Simulation summary

| compound | symmetry | case | theory | remark | result |
|---|---|---|---|---|---|
| one Ir atom on free-standing pristine graphene | - | where it lands, in a periodic sheet of 72 atoms | r2SCAN+rVV10 | - | Φ (atom side) 4.18 eV |
| half-Heusler LiInSn | F-43m | r2SCAN structure | GGA-PBEsol | - | ρ₀ × λ, isotropic constant electron mean free path 81.9 ×10⁻¹⁶ Ω m² |
| β-Ga$_2$O$_3$ (C2/m) with substitutional W_Ga at a concentration of 3.2×10²¹ cm⁻³ (8.33% of Ga sites) | - | periodically repeated neutral dopants, site with 6 O neighbors and point symmetry m, r2SCAN lattice constants of the pristine host, no SOC | HSE06 on r2SCAN geometries | not checked against measurements | projection of the CBM state onto W 4.7 %; CBM exchange splitting ΔE$_{ex}$ (minority − majority) 0.017 eV |
| gallium(III) arsenide | - | Ga vacancy defect complexed with a N-on-As substitution, charge -2, spin 1/2, about C1 symmetry, nucleus: Ga with 4 As at 2.47 to 2.50 Å, 5.77 Å from the atom with the most spin | PBEsol on HSE06 geometries | the isotropic part lacks core polarization | gallium-69 contact hyperfine constant 45.8 MHz; dipolar hyperfine coupling T(⁶⁹Ga) (A∥ = A$_{iso}$ + 2T) 8.78 MHz |
| alpha-quartz silicon dioxide | P3$_2$21 | Ge-on-Si substitution complexed with a C-on-O substitution, spin-1 center in the 0 charge state, symmetry close to C1 | r2SCAN on HSE06 geometries | such values missed their lab check; not corrected for spin contamination | ZFS parameter D (spin-spin only) 25341 MHz; magnitude of the zero-field splitting parameter E (spin-spin contribution only) 483 MHz |
| the aqueous conversion of [Cu(C3H2O4)(H2O)3] (square pyramidal, doublet, ligand bound by 2 carboxyl O) to [Cu(C3H2O4)(H2O)4] (octahedral, doublet, ligand bound by 2 carboxyl O) | - | balanced by liquid water; ligand, in any protonation state: malonate | PBE0-D3(BJ)/SMD//B3LYP-D4 with no outer waters | not checked against measurements | standard Gibbs energy change (ΔG°, 25 °C) 5.9 kJ mol⁻¹ |
| free-standing rock-salt (Fm-3m) MgO(100) slab with 8 cation layers | - | 2×2 lateral supercell (A = 35 Å²), top and bottom surfaces each carrying 4 HF | r2SCAN+rVV10 | not checked against measurements; it may have no barrier to the lower form; sensitive to the arrangement of H; only metastable | bond length averaged over cation layer 1 counting inward from the surface with the higher vacuum level E$_{vac}$ 2.046 angstrom; bond length averaged over cation layer 2 counting inward from the surface with the higher vacuum level E$_{vac}$ 2.076 angstrom; bond length averaged over cation layer 3 counting inward from the surface with the higher vacuum level E$_{vac}$ 2.097 angstrom; bond length averaged over cation layer 4 counting inward from the surface with the higher vacuum level E$_{vac}$ 2.093 angstrom; bond length averaged over cation layer 5 counting inward from the surface with the higher vacuum level E$_{vac}$ 2.094 angstrom; bond length averaged over cation layer 6 counting inward from the surface with the higher vacuum level E$_{vac}$ 2.095 angstrom |
| reaction cyclo[CH(CH(CH3)2)CH2CH2CH(CH3)CH2CH2]* → cyclo[C(CH(CH3)2)CH2CH2CH(CH3)CH2CH2]* + H* on Ru(10-15) | - | - | optB88-vdW//rev-vdW-DF2 | the same calculation in rev-vdW-DF2 missed its lab check | E$_{TS}$ − E$_{IS}$, with the adsorbed reactant as initial state 0.86 eV; E$_a$,app (from the gas-phase reactant) -0.55 eV |
| IGZO | R3m | Fe-on-In substitution, ordered model, q = +2, spin moment 3 μ$_B$, without phonon-carrier scattering, n$_{def}$ = 1×10²⁰ cm⁻³ | r2SCAN + T-matrix and Boltzmann transport | this method missed its lab check on dopants that give free carriers; the defect's scattering is probably a little low; leaves out scattering by the defect's spin or reorientation; the change in the bonds probably reaches beyond the atoms calculated; the real, disordered material conducts heat much less well | average inverse relaxation time for phonon-defect scattering at 0.5 THz (force-constant change ΔK only) 0.046 ns⁻¹; average inverse relaxation time for phonon-defect scattering at 1 THz (force-constant change ΔK only) 0.60 ns⁻¹; average inverse relaxation time for phonon-defect scattering at 1.5 THz (force-constant change ΔK only) 2.9 ns⁻¹; average inverse relaxation time for phonon-defect scattering at 2 THz (force-constant change ΔK only) 13 ns⁻¹; average inverse relaxation time for phonon-defect scattering at 3 THz (force-constant change ΔK only) 56 ns⁻¹; average inverse relaxation time for phonon-defect scattering at 4 THz (force-constant change ΔK only) 93 ns⁻¹ |
| 4H-carborundum | P6$_3$mc | Tc-on-Si substitution, hexagonal Si site, spin moment 1 μB in charge state 0 and 0 μB in charge state -1 | HSE | - | transition level ε(-/0) measured from the VBM 2.42 eV; transition level ε(-/0) measured down from the CBM 0.72 eV |
| β-Si$_3$N$_4$(0001) surface with OH and NH densities of 6.0 and 6.0 nm⁻², respectively | - | reaction O-H* + HfCp(NMe2)3 → O-Hf(C5H5)(NMe2)2* + HNMe2 (HfCp(NMe2)3 = (cyclopentadienyl)tris(dimethylamido)hafnium), simulation cell cross-section 1.50 nm² | r2SCAN+rVV10 | not checked against measurements; the gaseous product is hardly bound there; the slab has a lower form | ΔE, separated reactants → adsorbed products -1.51 eV |
| orthorhombic (Pca2_1) Hf$_{0.5}$Zr$_{0.5}$O$_2$(001) ferroelectric capacitor with Hf-terminated HfN(111) electrodes at zero bias | - | 8 cation planes thick, ordered alloy, rock-salt HfN strained to fit the film, abrupt single-domain model, polarization counted from cubic fluorite, planes counted from the interface that the polarization points away from | r2SCAN+rVV10 | not checked against measurements; the electrode is strained by up to 5.3%; the film became distorted at an interface | cation ⟨q$_{Bader}$⟩ in cation layer 1 2.26 e; cation ⟨q$_{Bader}$⟩ in cation layer 2 2.67 e; cation ⟨q$_{Bader}$⟩ in cation layer 3 2.67 e; cation ⟨q$_{Bader}$⟩ in cation layer 4 2.67 e; cation ⟨q$_{Bader}$⟩ in cation layer 5 2.67 e; cation ⟨q$_{Bader}$⟩ in cation layer 6 2.63 e |